Simulation summary

| crystal | system | theory | remark | ΔE_des of the etch product [eV] |
|---|---|---|---|---|
| fluorine-terminated m-HfO2(-111) with a F surface density of 18.3 nm⁻² | reaction HfH* + 3 F* → Hf vacancy + HfHF3(g) at a top Hf atom (originally bonded to 6 F; already out on the surface, 6.3 Å from its lattice site), restructured surface, 1.31 nm² supercell | rev-vdW-DF2//r2SCAN+rVV10 | not checked against measurements; the surface has many rebuilt forms, and lower ones may exist; the surface is metastable, as it has a lower form | 1.77 |